perovskite KNbO3, (111) film at 0% biaxial strain, space group R3m, pseudocubic axes a ≤ b ≤ c / LDA (remark: not checked against measurements; functionals give different space groups) / unit-cell edge length a: 3.961 Å / cell parameter along the b axis: 3.965 Å / c lattice parameter: 3.966 Å / formula-unit volume: 62.28 Å3 / average bond angle at the anions bridging octahedra: 173.4 deg
bare Ge(100) p(2×2) surface with tilted dimers, C atom (in C2H6N; bonded to 3 H and N; one of 2 alike) of the adsorbed product of the step SiH(NMe2)3 → SiH(NMe2)2* + NMe2*, at a coverage of 0.78/nm² / PBEsol ΔSCF on r2SCAN+rVV10 geometries (remark: not checked against measurements; the product may have lower forms) / C 1s XPS chemical shift vs. gas-phase SiH[N(CH3)2]3 (C bonded to 3 H and N): -1.11 eV
alpha-aluminum oxide, Co<sub>i</sub>, q = +2, S = 3/2, approximately C<sub>i</sub> symmetry / DD-PBE0 on HSE06 geometries / spin population summed over all Al atoms: -0.01 electrons / spin population summed over all Co atoms: 2.64 electrons / spin population summed over all O atoms: 0.37 electrons
clean Ta(110) surface after uptake of 4.3 Cl atoms/nm², 0.92 nm² supercell / r2SCAN+rVV10 (remark: this method missed its lab check on level shifts) / work function Φ: 4.32 eV / ΔΦ relative to the unmodified surface: -0.62 eV
disilicon dinitride oxide (space group #36), O<sub>N</sub>, μ<sub>tot</sub>(q = -1) = 0 μB, μ<sub>tot</sub>(q = -2) = 1 μB, q = -1 in a metastable atomic configuration / r2SCAN (remark: one charge is never the lowest (negative U); this method missed its lab check) / (-1/-2) defect level above the top of the valence band: 5.21 eV / (-1/-2) defect level below the bottom of the conduction band: 0.42 eV
beta-silicon nitride, (Si<sub>N</sub> + Si<sub>N</sub>) complex, net charge -2, at the N lattice position having 3 Si atoms 1.73 to 1.74 Å away / r2SCAN (remark: such values missed their lab check; the frozen core may make Si's shifts 10 to 20% too large) / Si 2p XPS binding energy shift from the pristine host (initial-state approximation, one atom 1.3 Å away from the defect center): -2.79 eV / mean initial-state Si 2p binding energy shift of 2 atoms at 1.5 Å from the defect centre, relative to the pristine crystal: -4.79 eV / mean initial-state Si 2p binding energy shift of 2 atoms at 2.5 Å from the defect centre, relative to the pristine crystal: -1.76 eV / mean initial-state Si 2p binding energy shift of 2 atoms at 3.2 Å from the defect centre, relative to the pristine crystal: -1.88 eV / mean initial-state Si 2p binding energy shift of 2 atoms at 3.4 Å from the defect centre, relative to the pristine crystal: -0.99 eV
amorphous GaZnO_x (Ga/Zn = 5/1), O atom (bonded to 2 Ga and 1 Zn; 2.65 Å from the defect) at interstitial H (charge +1; as a hydroxyl; nearest metals Ga at 2.5 Å, Ga at 2.5 Å, Ga at 2.8 Å, Zn at 3.1 Å and Zn at 3.3 Å) / r2SCAN (remark: not checked against measurements; a learned potential made the glass; without the cell's charged background, about 0.2 eV higher per unit of positive charge; with the core hole its sign may differ) / initial-state O 1s core-level binding energy shift relative to the O average in the defect-free film: -0.26 eV / change in the atom's initial-state O 1s binding energy on introducing the defect: 0.09 eV
O interstitial near the amorphous HfO<sub>2</sub>/amorphous Al<sub>2</sub>O<sub>3</sub> interface, 3.2 Å inside amorphous HfO<sub>2</sub> from interface 2, 1×Al + 1×Hf + 1×O bonding in charge state +2, 1×Al + 2×Hf in charge state -2 / HSE06 (remark: one site in one model; the glass itself may hold the carrier; includes a wider rearrangement of the stack; not converged with the cell's size; its depth differs with its charge; this method missed its lab check; includes rebonding) / vertical trap level E<sub>T</sub> − E<sub>V</sub>(a-HfO<sub>2</sub>) for charge +2 → +1: 5.21 eV / Franck-Condon shift in the final state of the +2 → +1 charge transition: 4.61 eV / ΔQ = (Σ m<sub>i</sub> ΔR_i²)^½ between charge states +2 and +1: 34.7 amu^½ Å
RuCp2 adsorbed on Ru(10-15) precovered with 8.9 O per nm², supercell area of 1.69 nm² / rev-vdW-DF2 (remark: this method missed its lab check on clean surfaces; the layer rearranges into a higher form than its reference, and a lower one may exist; an adsorbate's ring lies on the surface, and has nearly left its metal; an adsorbed state may be short-lived; the layer has a lower arrangement that the search missed; the search may have missed a lower arrangement of the layer) / shift in adsorption energy vs. the clean surface (positive if weaker): 1.15 eV
cubic yttria (space group #206), Ti<sub>Y</sub>, 6-coordinate Y site, mean Y–O bond length 2.28 Å, spin-only moments 1 μB (charge 0) and 2 μB (charge -1) / DD-r2SCAN (remark: such values missed their lab check) / E<sub>abs</sub> for electron photoemission to the conduction band from q = -1 (vertical): 2.33 eV
gaseous InMeCl, name: chloro(methyl)indium / binary-encounter-Bethe (BEB) theory on G0W0 levels//ωB97X-D3(BJ) (remark: not checked against measurements) / k<sub>iz</sub> (Maxwellian, T<sub>e</sub> = 2 eV): 4.9e-16 m³/s / k<sub>iz</sub> (Maxwellian, T<sub>e</sub> = 3 eV): 3.4e-15 m³/s / k<sub>iz</sub> (Maxwellian, T<sub>e</sub> = 5 eV): 1.9e-14 m³/s / k<sub>iz</sub> (Maxwellian, T<sub>e</sub> = 10 eV): 8.9e-14 m³/s
In-Ga-Zn oxide (amorphous, 10:1:1 metal atomic ratio), O atom (bonded to 4 In; 3.87 Å from the defect) at an O vacancy holding one H (charge -1; as H on metal; the missing O was bonded to 4 In; nearest metals In at 2.0 Å, In at 2.5 Å, In at 2.5 Å, Ga at 2.7 Å and In at 3.2 Å) / r2SCAN (remark: not checked against measurements; a learned potential made the glass; it may ionize in a larger cell; metals trap two of the electrons, and in HSE06 such forms are almost never as stable as charge +1; includes a lasting rearrangement of the glass; without the cell's charged background, about 0.2 eV higher per unit of positive charge; with the core hole its sign may differ) / initial-state O 1s core-level binding energy shift relative to the O average in the defect-free film: 0.23 eV / change in the atom's initial-state O 1s binding energy on introducing the defect: 0.03 eV
SnSSe (Se-Sn-S from the bottom) on HfSe<sub>2</sub> bilayer in AbC CbA stacking, sites labeled bottom to top, uppercase for anions and lowercase for cations, strained to the same lattice parameter / LDA (remark: not checked against measurements) / energy measured from that of the AbC AcB stacking sequence: 78.43 meV per unit cell / interlayer spacing d (between the facing atomic planes): 3.555 Å / electrostatic potential step Δφ across the slab (vacuum above minus below): -217.5 mV
amorphous InZnO_x (In/Zn = 2/1), O atom (bonded to 3 In; 2.58 Å from the defect) at an O vacancy holding two H (charge 0; as two H on metals; the missing O was bonded to 4 In; nearest metals In at 1.9 Å, In at 2.1 Å, In at 2.4 Å, In at 2.6 Å and In at 3.4 Å) / LAK on r2SCAN geometries (remark: such values missed their lab check; a learned potential made the glass) / ¹⁷O quadrupolar coupling constant C_Q: 4.05 MHz
Ti atom dissolved interstitially in amorphous Si<sub>2</sub>N<sub>2</sub>O, cell average, taking the minimum-energy configuration from each cell / r2SCAN+rVV10 on r2SCAN geometries (remark: not checked against measurements; a learned potential made the glass; the guest binds to a flaw of the glass in some cells; inside a band) / (+3/+2) defect level above the top of the valence band: -0.57 eV
H-passivated Si(110) (one H per top Si atom) in which 7.2 H/nm² have been swapped for I, reaction H(surface) + HI(g) → I(surface) + H2(g), 1.25 nm² supercell / rev-vdW-DF2//r2SCAN+rVV10 (remark: r2SCAN+rVV10 missed its lab check on metals; a rebuilt layer, which a real surface needn't reach) / coverage-averaged reaction energy, 0 → this coverage: -0.65 eV / ΔE<sub>r</sub> averaged over the coverage interval starting at 4.8 nm⁻² and ending at this coverage: -0.42 eV
one S atom on free-standing graphene with a single C vacancy / HSE06-D3(BJ) on r2SCAN+rVV10 geometries (remark: r2SCAN+rVV10 missed the one such barrier measured; partly strain, at r2SCAN+rVV10's lattice constant) / TS energy for passing through the layer relative to the pristine-layer adatom: -4.53 eV
gas-phase insertion SiH(N(CH3)2)3 + SiF2 → CH3N(CH3)Si(N(CH3)2)(SiHF2)N(CH3)CH3 / PW6B95-D3(BJ)//ωB97X-D3(BJ) (remark: the same calculation in ωB97M-V missed its lab check on activation energies) / activation enthalpy ΔH‡ at 298 K for the singlet pathway from isolated reactants: 59.5 kJ mol⁻¹
AlN(0001) (0.75 ML OH and 0.25 ML H<sub>2</sub>O filling the Al top sites) + 6.0 HF adsorbed per nm², removal of one surface atom as AlF3(g), 1.00 nm² supercell / HSE06//r2SCAN+rVV10 (remark: not checked against measurements; a rebuilt layer, which a real surface needn't reach; an upper bound; the polar slab has an unscreened field; the starting surface has a lower form) / energy cost of removal at the easiest site found, with any ligands abstracted from the surface: 3.74 eV
α-quartz SiO<sub>2</sub>(0001) bearing 9.7 nm⁻² geminal silanols, OH-to-Cl exchanged at 9.7 nm⁻², one impact of a neutral 50 eV Ar atom, normal incidence, aimed 0.1 Å from the highest Si atom, on a line passing 1.31 Å from an Cl 1.5 Å above the top and 0.10 Å from an Si at the top, slab at 0 K / r2SCAN molecular dynamics (remark: one trajectory, not a mean) / energy of the most energetic Cl recoil in the target: 12.00 eV
3C-silicon carbide (space group #216), Fe<sub>Si</sub>, 3C polytype, charge -1, spin 5/2, about Td symmetry, nucleus: Fe with 4 C at 2.00 to 2.01 Å, part of the defect and with the most spin / r2SCAN on HSE06 geometries (remark: transition-metal guests' couplings missed their lab check; the orbital term is left out, and may be large) / isotropic ⁵⁷Fe hyperfine coupling constant A<sub>iso</sub>: -6.09 MHz / anisotropic ⁵⁷Fe hyperfine coupling constant b (A∥ = a + 2b): 0.00 MHz
In-Ga-Zn oxide (amorphous, 2:1:1 metal atomic ratio), Zn atom (bonded to 4 O; to 5 O without the defect; 2.63 Å from the defect) at an O vacancy with one H 2.3 Å away (charge -1; as H on metal; the missing O was bonded to 1 In, 1 Ga and 1 Zn; the metals nearest to the vacant site are Ga at 1.6 Å, In at 1.8 Å, Zn at 2.6 Å, Zn at 2.9 Å and Ga at 3.4 Å) / LAK on r2SCAN geometries (remark: such values missed their lab check; a learned potential made the glass; metals trap two of the electrons, and in HSE06 such forms are almost never as stable as charge +1) / ⁶⁷Zn NQCC (C_Q): 33.4 MHz
substitutional N on the O site near the interface of Al<sub>2</sub>O<sub>3</sub> on Al<sub>0.25</sub>Ga<sub>0.75</sub>N(0001), 1.7 Å into amorphous Al<sub>2</sub>O<sub>3</sub> from interface 2 (N face, (000-1), of Al<sub>0.25</sub>Ga<sub>0.75</sub>N), site bonded to 3 Al / r2SCAN (remark: one site in one model; the defect moves or rebonds away from this site; the same calculation in HSE06 missed its lab check) / trap energy E<sub>T</sub> − E<sub>V</sub> for the 0/-1 transition, with respect to the Al<sub>0.25</sub>Ga<sub>0.75</sub>N valence band: 0.78 eV
monoclinic gallium(III) oxide, P<sub>O</sub>, on the O site with 4 Ga neighbours at a mean 2.01 Å, and after taking an electron on the O site with 3 Ga neighbours at a mean 1.87 Å, net spin 0 μB at charge +7 and 1 μB at charge +6 / HISS (remark: it has rearranged away from the named sites; the same atoms are lower as another defect; one charge is never the lowest (negative U); an unsure charge correction) / ΔQ in the one-dimensional configuration coordinate diagram (+7/+6): 13.11 amu^½ Å / largest atomic displacement between the +7 and +6 charge states: 1.73 Å
wurtzite gallium(III) nitride, (Sn<sub>Ga</sub> + Ca<sub>Ga</sub>) complex, charge +1, spin 1/2, about C1 symmetry, nucleus: Ga with 4 N at 1.92 to 1.95 Å, 1.95 Å from the atom with the most spin / HSE06 (remark: the isotropic part lacks core polarization) / gallium-69 contact hyperfine constant: -97.9 MHz / ⁶⁹Ga anisotropic hyperfine parameter b (A∥ = a + 2b): 1.28 MHz
gaseous WBr5, name: tungsten pentabromide / binary-encounter-Bethe (BEB) theory on Hartree-Fock orbitals with an ωB97M-V threshold (remark: not checked against measurements; its ionization threshold is unsure) / total electron-impact ionization cross section at 10 eV: 0.134 Å² / total electron-impact ionization cross section at 12 eV: 0.888 Å²
the reaction CH3CCHCCH3* → CH3CCHCCH2* + H* on Al-terminated Ni2Al3(10-11) / r2SCAN+rVV10//rev-vdW-DF2 (remark: the same calculation in rev-vdW-DF2 missed its lab check) / E<sub>a</sub> from the adsorbed reactant: 1.21 eV
the reaction CH3NHCCH* → CH3NCCH* + H* on Al/Cu-terminated θ-CuAl2(101) / RPBE//rev-vdW-DF2 (remark: not checked against measurements) / Δ<sub>r</sub>E for separately adsorbed species: 0.59 eV
exit-channel complex of the gas-phase TaH(CH<sub>3</sub>)<sub>3</sub>Cl + SiH<sub>4</sub> → TaH<sub>2</sub>(CH<sub>3</sub>)<sub>3</sub> + SiH<sub>3</sub>Cl ligand exchange, S = 0 / PBE0-D3(BJ)//ωB97X-D3(BJ) (remark: not checked against measurements) / relative enthalpy at 298 K (vs. separated reactants): -4.8 kJ mol⁻¹
Ce-substituted Pbca HfO<sub>2</sub> (antipolar orthorhombic), Ce/(all cations) = 12.5%, film constrained in plane to the (111) net of the polar phase, biaxially strained by -2%, own lowest-energy orientation, alloy modeled by one Hf<sub>28</sub>Ce<sub>4</sub>O<sub>64</sub> SQS / r2SCAN+rVV10 (remark: not checked against measurements) / energy relative to the polar o-phase (Pca2_1) film: -14.8 meV per formula unit
Ga on In's site beside a vacancy of Se in free-standing monolayer InSe / dielectric-dependent range-separated hybrid r2SCAN (remark: such values missed their lab check) / (+2/+1) defect level above the top of the valence band: 0.59 eV / (+2/+1) defect level below the bottom of the conduction band: 2.59 eV / ε(+2/+1) − E<sub>vac</sub>: -6.36 eV / (+1/0) defect level above the top of the valence band: 0.94 eV / (+1/0) defect level below the bottom of the conduction band: 2.24 eV / ε(+1/0) − E<sub>vac</sub>: -6.01 eV
indium(III) phosphide (space group #216), ordered alloy formed by replacing 1 out of every 8 In atoms with Ge, charge-neutral In<sub>7</sub>GeP<sub>8</sub> cell with F-43m symmetry, under [111] uniaxial tensile stress, remaining stresses zero / RPBE / Cauchy stress at 15% tensile strain: 8.63 GPa / Cauchy stress at 16.3% tensile strain: 8.68 GPa / Cauchy stress at 17.5% tensile strain: 8.65 GPa / Cauchy stress at 18.8% tensile strain: 8.36 GPa / Cauchy stress at 20% tensile strain: 7.85 GPa